| Crystal | Space group | System | Method | Remark | Result |
|---|---|---|---|---|---|
| amorphous Ga-Zn oxide (Ga:Zn = 1:5) | - | O atom (bonded to 1 Ga and 3 Zn at 1.86 to 2.09 Å), defect-free, quenched sample 4 | r2SCAN with semicore states | such values missed their lab check; a learned potential made the glass | ¹⁷O quadrupolar coupling constant C_Q -0.93 MHz |
| As1 Ga1 | - | O$_{\mathrm{As}}$–Mg$_{\mathrm{Ga}}$, charge -2, atom: As with 3 Ga at 2.42 to 2.44 Å and 1 Mg at 2.69 Å, 2.7 Å from the defect | r²SCAN | - | ground-state Bader charge of As -0.86 e; shift in the QTAIM atomic charge of As from its value in the defect-free crystal -0.19 e |
| amorphous form of In$_2$O$_3$ | - | O atom (neighbours In at 2.06 Å (which has 5 O), In at 2.12 Å (6 O), In at 2.15 Å (6 O); 3.86 Å from the defect) at an O vacancy (charge +2; the missing O was bonded to 4 In; nearest metals In at 2.1 Å, In at 2.1 Å, In at 2.6 Å, In at 3.0 Å and In at 3.5 Å) | r²SCAN | such values missed their lab check; a learned potential made the glass | ¹⁷O quadrupolar coupling constant C_Q 4.82 MHz; η (EFG) 0.56 |
| zinc-blende ZnSe | F-43m | As on Se's site, charge -1, atom: Zn with 1 As at 2.36 Å and 3 Se at 2.49 Å, 2.4 Å from the defect | r2SCAN ΔSCF | such values missed their lab check, which had only other elements | Zn 2p core-level shift relative to the perfect crystal -0.80 eV; initial-state component of the zinc 2p XPS chemical shift, referenced to the defect-free host -0.67 eV; screening contribution to the Zn 2p binding-energy shift with respect to the pristine crystal -0.13 eV |
| cubic diamond (C) | - | Co$_{\mathrm{C}}$, charge -2, 3 unpaired electrons, no free-carrier scattering, 1e20 defects/cm³ | PBEsol (partly with r2SCAN force constants) + T-matrix and Boltzmann transport | the same calculation in r2SCAN missed its lab check on dopants that give free carriers; leaves out scattering by the defect's spin or reorientation; from a small supercell, whose images affect the defect strongly | κ$_{lat}$ at room temperature with the defects modeled as pure mass disorder 665 W m-1 K-1; phonon thermal conductivity at room temperature with defect-induced force-constant changes but no mass difference 911 W m-1 K-1 |
| B2 Hf1 | P6/mmm | iridium diffusion via vacancies, on Hf's site, paired with a vacancy of Hf | r²SCAN | - | net atomic charge of Ir from Bader analysis, lowest-energy state -0.13 e; μ(Ir) in the lowest-energy state 0 μB; relaxation volume in the lowest-energy state -5.9 Å3; closest Ir-B contact in the lowest-energy structure 2.31 Å; closest Ir-Hf contact in the lowest-energy structure 2.96 Å |
| substitutional H at a site 1.8 Å below the Rh(100) surface | - | H sits at the side of the vacancy, whose formation is included | r2SCAN+rVV10 on rescaled rev-vdW-DF2 geometries | the same calculation in rev-vdW-DF2 missed its lab check on pure metals | replacement energy of Rh by H, with ½ H$_2$(g) as the H source and solid Rh as the Rh reservoir 1.04 eV; energy of segregation from the corresponding site 3.7 Å deep to this site (negative if favorable) -0.79 eV |
| amorphous In-Ga-Zn oxide (In:Ga:Zn = 1:3:6) | - | O atom (bonded to 1 Ga and 3 Zn; 3.89 Å from the defect) at interstitial H (charge -1; as a hydroxyl; nearest metals Zn at 2.4 Å, In at 2.6 Å, Ga at 2.6 Å, Ga at 2.6 Å and Zn at 2.7 Å) | r²SCAN | not checked against measurements; a learned potential made the glass; metals trap two of the electrons, and in HSE06 such forms are almost never as stable as charge +1; without the cell's charged background, about 0.2 eV higher per unit of positive charge; with the core hole its sign may differ | initial-state chemical shift of the O 1s binding energy from its mean in the defect-free film 0.04 eV; initial-state chemical shift of the O 1s XPS binding energy from the same atom's defect-free value -0.06 eV |
| dissociation of adsorbed TiCl$_2$ into adsorbed TiCl and Cl on the Si/Ti-terminated Ti$_5$Si$_3$(0001) surface | - | - | r2SCAN+rVV10//rev-vdW-DF2 | the same calculation in rev-vdW-DF2 missed its lab check; run without spin, with rev-vdW-DF2's change with spin added; the program warned about an electronic state | energy barrier for the surface reaction from the adsorbed initial state 0.39 eV |
| amorphous SiO2 between W(110) electrodes with 1.8 more O per nm² | - | W atom (bonded to 1 O at 2.05 Å and 10 W at 2.70 to 3.21 Å; bonded to the added O; 4.4 Å into the electrode from the electrode's other outer plane) at interstitial O (3.6 Å into the electrode from the electrode's outer plane) in a stack | PBEsol ΔSCF on r2SCAN geometries | atoms' shifts narrowly missed their lab check; one small model of the interface; the stack has a lower, rebuilt form | change in the same atom's W 4f binding energy on introducing the defect 0.23 eV; W 4f core-level shift in the initial-state approximation, with respect to the same atom in the absence of the defect 0.29 eV; final-state contribution to the W 4f core-level shift relative to the same atom without the defect -0.06 eV |
| a single Pt adatom on Pt(111) with a quarter monolayer of N | - | - | RPBE | not checked against measurements; the added element's arrangement is assumed | hopping barrier along the easiest diffusion direction 0.279 eV |
| cubic Y$_2$O$_3$ | - | Ca$_{\mathrm{Y}}$–Ca$_{\mathrm{Y}}$, in its lowest form at each charge | HSE06 | not checked against measurements | Ω$_{rel}$ at q = 0 8.0 Å3; lowest (most negative or least positive) strain derivative of the formation energy among defect orientations, (001) biaxial tension, q = 0 -190 meV/%; upper bound over defect orientations of the formation energy change per unit tensile biaxial strain in the (001) plane, defect charge 0 -15 meV/%; minimum ∂E$_{form}$/∂ε over orientations, uniaxial tension along [110] with lateral relaxation, charge state 0 -88 meV/%; strain derivative of the defect formation energy for uniaxial stress along [110] (tensile strain positive), charge state 0, maximum over defect orientations 25 meV/% |